r²SCAN gives MoB2O6 (space group C2) a shear modulus of 41.0 GPa, a Young's modulus of 101 GPa, a Poisson ratio of 0.23, a density of 3.65 g/cm³, a hydrostatic bulk modulus of 60.9 GPa and a universal anisotropy index of 2.6. r²SCAN predicts that Ti3Cu2O (titanium copper oxide) (space group P4_132, no. 213) has a volume of 12.6 Å³ per atom. r²SCAN predicts that La3Ge5 (lanthanum germanide) (space group P-62c, no. 190) has a reflectance (450 nm) of 46 %, a reflectance (550 nm) of 51 %, a reflectance (633 nm) of 53 % and a reflectance (650 nm) of 53 %. r²SCAN+rVV10 predicts that the Cs-Bi compound CsBi (space group P2_1/c, no. 14) has an electrons per atom (filled shells, Cs 5p) of 6.0, a band centre from the valence band top (filled shells, Cs 5p) of -9.81 eV, an electrons per atom (filled shells, Bi 6s) of 1.8, a band centre from the valence band top (filled shells, Bi 6s) of -10.34 eV, an electrons per atom (filled shells, Bi 6p) of 3.8 and a band centre from the valence band top (filled shells, Bi 6p) of -1.66 eV. r²SCAN+rVV10 gives the Sr-Bi compound SrBi3 (space group C2/m, no. 12) a states at the Fermi level of 0.24 per eV per atom. r²SCAN gives KLiMoO4 (space group Cc) a distance to the next valence band of 0.01 eV. r²SCAN+rVV10 gives AcH2Br (space group P-3m1, no. 164) an electron density of states mass of 1.8 m_e, an effective density of conduction states at 300 K of 6.1e+19 per cm³, a distance to the next conduction band of 1.57 eV, a hole mass of 0.71 m_e, a hole density of states mass of 1.5 m_e and an effective density of valence states at 300 K of 4.5e+19 per cm³. r²SCAN gives Ba2CuSi2O7 (space group C2/c, no. 15) a mean Bader basin volume (Ba) of 25.1 Å³, a mean Bader basin volume (Cu) of 11.8 Å³, a mean Bader basin volume (Si) of 2.8 Å³ and a mean Bader basin volume (O) of 16.1 Å³. r²SCAN gives Rb2HPO4·2H2O (space group P21/c) a hole mass (normal to the bc plane) of 25 m_e. r²SCAN predicts that Nb2O(PO4)2 (space group Cmce, no. 64) has a log moment slope with log volume of 0.50 and a hydrostatic bulk modulus of 164 GPa. r²SCAN+U gives MnScWO6 (manganese scandium tungsten oxide) (space group P4_2nm, no. 102) a density of 6.20 g/cm³. r²SCAN gives NaPdPu2S4 (sodium palladium plutonium sulfide) (space group Cmcm, no. 63) an electrons per atom (filled shells, Pd 4d) of 9.1, a band centre from the Fermi level (filled shells, Pd 4d) of -2.65 eV, an electrons per atom (filled shells, Pu 6d) of 2.2, an electrons per atom (filled shells, Pu 5f) of 5.2, a band centre from the Fermi level (filled shells, Pu 5f) of -1.12 eV and an electrons per atom (filled shells, S 3p) of 4.5.